First-principles data

formula; case; functional; remark; ¹⁷O quadrupolar coupling constant C_Q [MHz]
a-InGaZnO4 at a low density of 5.53 g/cm³; "O atom (bonded to 1 In, 1 Ga and 1 Zn; 3.60 Å from the defect) at interstitial H (charge -1; as a hydroxyl; nearest metals Zn at 2.5 Å, Zn at 2.5 Å, In at 2.6 Å, Ga at 2.7 Å and Ga at 2.9 Å)"; HSE06 on r²SCAN geometries; "such values missed their lab check; a learned potential made the glass; metals trap two of the electrons, and in HSE06 such forms are almost never as stable as charge +1"; 5.94